Nb2AlC MAX phase [P63/mmc] was studied in OFR2, where its density of states within about 0.4 eV of the Fermi level equals 0.374 states/eV per atom.
Within SCAN+rVV10, NbRu2Fe [Fm-3m, No. 225] is found to have a density of states within about 0.4 eV of the Fermi level of 0.445 states/eV per atom, a spin polarisation near the Fermi level of -36.86 % and a largest spin moment on one atom of 3.464 μB.
Sb_{Nb} (site 3 of 3) in Ti2Nb4N3 [Cm, No. 8] (1-in-12 replacement) was studied in r2SCAN+SOC, where its density of states within about 0.4 eV of the Fermi level equals 0.432 states/eV per atom.
FePd2Pt2 [Cm, No. 8] was studied in DFT (r2SCAN), where its density of states within about 0.4 eV of the Fermi level equals 0.926 states/eV per atom, its spin polarisation near the Fermi level equals -37.90 %, its shear modulus (Hill average) equals 66.54 GPa, its Young's modulus (Hill average) equals 180.8 GPa, its largest spin moment on one atom equals 3.525 μB and its energy of mixing from FePt4 and FePd4 in the I4/m structure equals -15.23 meV/atom.
V_{Ca}× (16-fold site) in Ca3Pt7Al2 [C2/m, No. 12] (supercell of 36 atoms) was studied in hybrid DFT (HSE06) (remark: doubtful: a label or description may not fit the structure that was computed), where its density of states within about 0.4 eV of the Fermi level equals 0.331 states/eV per atom.
Within r2SCAN+rVV10, Ni6CoPt [P-6m2, No. 187] is found to have a density of states within about 0.4 eV of the Fermi level of 1.302 states/eV per atom, a spin polarisation near the Fermi level of -76.34 % and a largest spin moment on one atom of 2.065 μB.
Within r2SCAN+D3(BJ)-ATM+SOC, N_{i}× in Sc2Ag3 [I4/mmm, No. 139] (supercell of 25 atoms) is found to have a density of states within about 0.4 eV of the Fermi level of 0.591 states/eV per atom.
Within r2SCAN+rVV10, Sc2V3O8 [C2/m, No. 12] is found to have a density of states within about 0.4 eV of the Fermi level of 0.238 states/eV per atom, a spin polarisation near the Fermi level of 99.45 % and a largest spin moment on one atom of 1.477 μB.
SrCuGe3 [Fmm2, No. 42] was studied in BEEF-vdW, where its density of states within about 0.4 eV of the Fermi level equals 0.275 states/eV per atom.
Within mBEEF, Ir_{Pt} (next to 6 Al and 3 Zr) in ZrPtAl [P-62c, No. 190] (1-in-12 replacement) is found to have a density of states within about 0.4 eV of the Fermi level of 0.491 states/eV per atom.
A neutral H interstitial in CaCu11Si [P-1] (26-atom cell) was studied in DFT (PBEsol), where its density of states within about 0.4 eV of the Fermi level equals 0.317 states/eV per atom.
Within DFT (PBEsol), Sr2UCoO6 [Fm-3m, No. 225] (remark: doubtful) is found to have a density of states within about 0.4 eV of the Fermi level of 0.574 states/eV per atom, a spin polarisation near the Fermi level of -41.49 % and a largest spin moment on one atom of 2.363 μB.